Computed values

1. ZrPtS₄ [No. 10]: optB88-vdW (remark: doubtful) hole effective mass m_h* harmonically averaged over directions 0.648 m0